We ran DFT-PBEsol on Ti<sub>6</sub>SeS<sub>5</sub> [P-6m2] ((0001) plane strained biaxially by +0.75%) and found that its density of states within about 0.4 eV of the Fermi level is 0.600 states/eV per atom, its energy relative to the unstrained cell is 1.108 meV/atom and its mean in-plane stress, positive in tension is 1.766 GPa.
We ran DFT-PBE on BaSrTi2O6 [Fm-3m] and found that its mean electron effective mass is 0.55 m_e.
When Pb<sub>6</sub>SSe<sub>2</sub>Te<sub>3</sub> [C2/m] ((001) plane strained biaxially by +2.4%) is calculated with DFT-PBEsol, the volume is 31.0 Å³/atom.
When Ru<sub>2</sub>CrLi [Fm-3m] is calculated with DFT-PBE, the elastic constant C44 is 79.41 GPa, the Poisson's ratio (Hill average) is 0.342, the longitudinal speed of sound in a polycrystal is 5.946 km/s, the transverse speed of sound in a polycrystal is 2.917 km/s and the elastic Debye temperature is 421.9 K.
We ran PET-OMAD-S+D3(BJ) (machine-learned potential) on ordered MoSe<sub>0.5</sub>Te<sub>1.5</sub> [P3m1] ((0001) plane strained biaxially by -1.5%) and found that its energy relative to the unstrained cell is 5.770 meV/atom and its mean in-plane stress, positive in tension is -2.868 GPa.
When ordered Ba0.5Ca0.5ZrO3 [I-42m] is calculated with MACE-MPA-0+D3(BJ) (machine-learned potential), the lowest optical phonon at the zone centre (negative if imaginary) is -111.6 cm⁻¹.
We ran DFT-PBEsol on an atomically thin sheet of magnesium aluminum hydride and found that its electron affinity is 3.25 eV.
We ran DFT-PBEsol on ordered Sn<sub>0.25</sub>Si<sub>0.75</sub> [R-3m] and found that its volume is 24.9 Å³/atom.